Q: What does HSE06 ΔSCF on r2SCAN+rVV10 geometries give for a Si atom (in H5HfO3Si; bonded to 3 H and O) of the adsorbed product of the step Hf-O-H* + SiH3(NiPr2) → Hf-O-SiH3* + HNiPr2 (earlier: HfCl4 binds at O-H and loses Cl as HCl, then H2O replaces the grafted group's Cl with OH, releasing HCl (three times)) on α-cristobalite SiO2(101) surface with 4.9 single silanol groups per nm² (adsorbate coverage of 0.61 per nm²) (remark: not checked against measurements; the product may have lower forms)?
A: The chemical shift of the silicon 2p3/2 binding energy relative to silicon bound to 3 H and N in SiH3(NiPr2) vapour is 0.70 eV.